Calculated properties

r2SCAN meta-GGA predicts that Ca2Mg2In2N(100) (I41/amd, tetragonal) (top layer Ca2Mg2In2N, then Ca2Mg2In2N) has a surface energy σ of 0.7 J/m².
r2SCAN+rVV10 gives Ba3TeS2(10-11) (P-3m1, trigonal) (top layer a half-occupied layer of Te, then Ba) a surface energy σ of 0.6 J/m².
r2SCAN meta-GGA predicts that LaScPt2Si2(10-10) (P-3m1, trigonal) (top layer a half-occupied layer of LaSc, then PtSi) has a surface energy σ of 1.9 J/m².
r2SCAN meta-GGA gives YIrIn5(001) (P4/mmm, tetragonal) (top layer a half-occupied layer of Ir, then 2 In) a surface energy σ of 1.0 J/m².